Simulation summary

Formula	Symmetry	Case	Method	Remark	Result
ordered W₀.₅Mo₀.₅S₁.₅Se₀.₅	Cm, #8	free-standing 2D crystal, layer count 2	MACE-MPA-0+D3(BJ) (machine-learned potential)	-	cleavage energy Ecl 0.51 J m⁻²
Zr-Al compound Zr₄Al	I4/m, #87	(1 1 0) face, 5.0 Å thick film	r2SCAN+SOC	doubtful: it includes the strain energy of another functional's geometry	γ_surf 1.98 J m⁻²